DFT results

compound; space group; case; method; result; expt.
MgMnCl4; P2/m, no. 10; double counting: following, kelvin: 600; PBEsol+DMFT at 600 K, paramagnetic; "paramagnetic DFT+DMFT gap 4.9 eV; max. long-lived local moment m_z (DMFT, PM phase) 4.9 μ_B; largest single-axis instantaneous local moment from dynamical mean-field theory 4.88 μ_B"; -
high-pressure delta-divanadium pentoxide; -; -; r2SCAN+U; "ρ_calc 4.23 g/cc; E_hull (compound itself excluded from the hull) 46 meV atom⁻¹"; V2O5 (orthorhombic, Pmmn): density 3.35 g/cm³ (theoretical density)
Cs2NaCrCl6; Fm-3m, no. 225; -; r2SCAN+rVV10; "ρ_calc 3.46 g/cc; E_hull (compound itself excluded from the hull) -16 meV atom⁻¹; cohesive energy (E_coh) 3.52 eV per atom"; -
K2MgFeH6; Fm-3m, no. 225; -; r2SCAN meta-GGA; "ρ_calc 2.53 g/cc; E_hull (compound itself excluded from the hull) 114 meV atom⁻¹; cohesive energy (E_coh) 2.36 eV per atom"; -
HoRhSn; P-62m, no. 189; -; GGA-PBE; "ρ_calc 10.18 g/cc; E_hull (compound itself excluded from the hull) -97 meV atom⁻¹; N(E_F) 0.66 per eV per atom"; -
KRhI4; P2/c, no. 13; -; r2SCAN+rVV10; volume per atom 37.6 Å^3/atom; -
TlMn2CrO6; P-1, no. 2; -; r2SCAN+rVV10; volume per atom 12.9 Å^3/atom; -
GaSbO4; I41md; -; DD-r2SCANH with spin-orbit coupling; DD-r2SCANH minimum direct gap minus fundamental gap 0.00 eV; -
ScRu2Be; Fm-3m, no. 225; -; r2SCAN meta-GGA; net spin moment 0.00 μ_B/atom; -
ThSiI; P-3m1, no. 164; -; optB86b-vdW; volume per atom 29.3 Å^3/atom; -
La3AcO4Cl4; Pmm2, no. 25; -; HSE06 hybrid DFT; computed band-gap energy 5.80 eV; -
Sr3Fe2O5I2; I4/mmm, no. 139; transition: Néel; r2SCAN linear response, Monte Carlo; AFM transition temperature T_N from linear-response J_ij 528 K; -